First-principles data

Formula & Theory & Remark & Allen-Feldman thermal conductivity (600 K) [W/(m K)] \\
\hline
melt-quenched amorphous Si$_{0.63}$Y$_{0.25}$Al$_{0.12}$O$_{1.25}$N$_{0.37}$ & r2SCAN+rVV10 & a learned potential made the glass; this method failed its lab check; its conductivities tend to be low & 1.07 \\
amorphous As13Se48Te39 & r2SCAN+rVV10 & a learned potential made the glass; this method failed its lab check; its conductivities tend to be low & 0.144 \\
melt-quenched amorphous Se$_{51}$Te$_{40}$P$_9$ & r2SCAN+rVV10 & a learned potential made the glass; this method failed its lab check; its conductivities tend to be low & 0.139 \\
melt-quenched amorphous Se$_{54}$As$_{29}$In$_{17}$ & r2SCAN+rVV10 & a learned potential made the glass; this method failed its lab check; its conductivities tend to be low & 0.168 \\